| Compound | Symmetry | experiment | Functional | Computed E$_{g}$ [eV] |
|---|---|---|---|---|
| SnGe10Si | Pm | - | LAK | 0.38 |
| cubic perovskite barium titanate | - | band gap 3.41 eV (thermal gap from high-temperature equilibrium conductivity (above 600 C), conductivity minimum vs PO2) | GW (G0W0@PBE) | 3.03 |
| Pb$_{2}$TiSnO$_{6}$ | No. 123 | - | WC | 1.83 |
| ordered Si$_{0.5}$Ge$_{0.5}$ | No. 6 | Si0.5Ge0.5 (alloy, amorphous): optical gap 1.45 eV (film, hydrogenated a-Si,Ge:H, about 50 at.% Ge, glow discharge, Tauc plot) | PBEsol | 0.24 |